gaseous Bi(NH2)2⁻ (singlet, anion of: diamidobismuth) was studied in ωB97X-D3(BJ), where its bismuth–nitrogen distance (centre to ligand) equals 2.212 Å and its N–Bi–N interatomic angle equals 100 °.
gaseous Bi(NEtMe)3 was studied in PBE0-D3(BJ), where its d(Bi-N), centre to ligand equals 2.135 Å, its intrinsic atomic orbital (IAO) charge of the central Bi atom equals 1.09 e and its Bader charge of the central Bi atom equals 1.46 e.
gaseous Bi(NH2)3 (name: triamidobismuth) was studied in ωB97X-D3(BJ), where its bismuth–nitrogen distance (centre to ligand) equals 2.121 Å and its N–Bi–N interatomic angle equals 91 °.
Within PBE0-D3(BJ), gaseous Bi(NMe2)3 is found to have a d(Bi-N), centre to ligand of 2.137 Å, an intrinsic atomic orbital (IAO) charge of the central Bi atom of 1.09 e and a Bader charge of the central Bi atom of 1.47 e.